[r²SCAN+rVV10] amorphous CaMgSi2O6 network, reaction Ca-O + HF → Ca-F + H-O of one molecule with one Ca-O bond, at one 2.45 Å bond picked for a low product, with the attacked Ca bonded to 5 O, and the leaving O to 1 Si, 1 Mg and 1 Ca at angles of 98° and 137° to the bond, in the product (remark: a learned potential made the glass; other bonds change too; the molecule falls apart with no barrier): net Bader charge of the calcium atom under attack = 1.64 e, partial charge (Bader) on the leaving O = -1.52 e, partial charge (Bader) on the molecule's F = -0.86 e, Bader charge of the transferred hydrogen = 0.68 e
[RPBE//r²SCAN+rVV10] Ge(111) with a monolayer of H (one on each outermost Ge atom), etch step F2(g) → F (on a further Ge) + F (on the site's neighbour Ge and the site's own Ge), with the surface's Ge-Ge (the named bond) parted (the first reaction of F2 near the Ge-Ge back bond of (*Ge)2GeF2; once the site has reacted with 1 HF), simulation box with 1.25 nm² in-plane area (remark: not checked against measurements): energy change on adsorption of the intact reactant (negative if bound) = 0.04 eV, reaction energy from separated reactants to product = -3.80 eV
[G0W0@ωB97X-D3(BJ)//ωB97X-D3(BJ)] gaseous NbF5(SMe2), name: (dimethyl sulfide)pentafluoroniobium (remark: not checked against measurements): negative of the energy of occupied level 19 relative to vacuum, counted from the highest, degenerate levels grouped = 35.2 eV, negative of the energy of occupied level 20 relative to vacuum, counted from the highest, degenerate levels grouped = 36.2 eV
[optB88-vdW//rev-vdW-DF2] COOH* decomposition to CO* and OH* over the Si-terminated (210) facet of HfSi (lattice parameters ordered b < c < a) (remark: not checked against measurements): reaction energy with each species adsorbed separately = -1.12 eV
[r2SCAN] amorphous indium zinc oxide with an atomic In:Zn ratio of 1:1, In atom (bonded to 5 O; 2.20 Å from the defect) at an O vacancy (charge +2; the missing O was bonded to 2 In and 2 Zn; nearest metals In at 2.2 Å, Zn at 2.3 Å, Zn at 2.5 Å, In at 2.7 Å and Zn at 2.9 Å) (remark: not checked against measurements; a learned potential made the glass; includes a lasting rearrangement of the glass; without the cell's charged background, about 0.2 eV higher per unit of positive charge; with the core hole its sign may differ): initial-state In 1s core-level shift (CLS) from the mean In binding energy in the defect-free film = 0.01 eV, initial-state chemical shift of the In 1s XPS binding energy from the same atom's defect-free value = -0.07 eV
[r²SCAN+rVV10] β-Si3N4(0001) with 6.0 NH2 and 6.0 NH per nm², reaction N-H* + GeMe4 → N-GeMe3* + CH4 (first ligand exchange), 1.50 nm² cell (remark: not checked against measurements): energy change on reactant adsorption (adsorbed minus separated) = -0.45 eV, ΔE_rxn (separated reactants → separated products) = -0.59 eV, ΔE (separated reactants → adsorbed products, before desorption) = -0.74 eV, energy cost of releasing the product molecule from the surface into the gas phase = 0.15 eV
[harmonic transition-state theory on RPBE//rev-vdW-DF2] the reaction SiIN(C(CH3)(NCH3))(CH3)* → SiN(C(CH3)(NCH3))(CH3)* + I* on Co/Si-terminated CoSi2(110) (remark: the barrier may be too low, as DFT didn't follow the whole path): log₁₀ of the forward rate constant k_f (s⁻¹) at 200 °C = 7.0, log₁₀ of the forward rate constant k_f (s⁻¹) at 300 °C = 7.9, log₁₀ of the forward rate constant k_f (s⁻¹) at 400 °C = 8.6, log10 of the reverse reaction rate per site in s⁻¹ at unit coverages and 300 °C = -2.9
[r²SCAN+rVV10 on rev-vdW-DF2 geometries] unfunctionalized RuO2(110), ordered monolayer of the thiol C8H18S (R-SH → RS* + H*, R = octyl, H* on a surface anion), Γ = 2.55 molecules nm⁻², 1/cell (remark: not checked against measurements; r2SCAN+rVV10's magnetism here may be an artefact; without spin, though the layer may be magnetic): SAM formation energy per molecule vs the unfunctionalized surface and gas-phase precursor (negative if exothermic) = -3.12 eV